Computed values

The (010) surface of FeIr5 (Cm) (8.1 Å film) was studied in r2SCAN meta-GGA, where its net magnetic moment μ equals 0.62 μB per atom.
Within r2SCAN meta-GGA, YbFe2Ge2 (I4/mmm) (remark: 4f moments left out) is found to have a net magnetic moment μ of 0.80 μB per atom.
The (100) face of GdPd₂Si (Pnma, orthorhombic) (3.7 Å slab) was studied in DFT (PBEsol), where its net magnetic moment μ equals 1.76 μB per atom.
TiVIn (I4mm, tetragonal) was studied in DFT (PBEsol), where its net magnetic moment μ equals 0.26 μB per atom.
Within r²SCAN+rVV10, the (100) face of Fe₄Co₅ (I4/mmm, tetragonal) (8.4 Å slab) is found to have a net magnetic moment μ of 2.36 μB per atom.
Within DFT-LDA, CrCoNi₂ (P4/mmm, tetragonal) is found to have a net magnetic moment μ of 0.28 μB per atom.
Within HISS, Co2B (I4/mcm) is found to have a net magnetic moment μ of 1.05 μB per atom. When it is measured, the saturation moment per atom is 0.507 μB (Al2Cu type, bulk magnetic measurements).
Fe₂PtPdSiGe (P4mm, tetragonal) was studied in DFT (PBEsol), where its net magnetic moment μ equals 0.60 μB per atom.
Within r²SCAN+rVV10, WCo₅Pt₆ (Cmmm, orthorhombic) is found to have a net magnetic moment μ of 0.89 μB per atom.
Within DFT (PBEsol), CoNiInSb (Pmma, orthorhombic) is found to have a net magnetic moment μ of 0.17 μB per atom.
The (010) face of TlNi₃O₆ (C2/m, monoclinic) (12.7 Å slab) was studied in r2SCAN meta-GGA, where its net magnetic moment μ equals 0.10 μB per atom.
The (110) face of NbMnIrAl (F-43m, cubic) (6.4 Å slab) was studied in DFT (PBEsol), where its net magnetic moment μ equals 0.50 μB per atom.
GdCuCd (P-62m) was studied in DFT (PBEsol), where its net magnetic moment μ equals 2.40 μB per atom.
Within r2SCAN meta-GGA, Hf4Mn2Fe5Co (C2/m) is found to have a net magnetic moment μ of 1.23 μB per atom.
Within vdW-DF2, the (10-10) face of MoCo₅ (P-62m, hexagonal) (11.3 Å slab) is found to have a net magnetic moment μ of 0.74 μB per atom.
Fe₅Co₂Ni₅ (C2/m, monoclinic) was studied in DFT (PBEsol), where its net magnetic moment μ equals 1.60 μB per atom.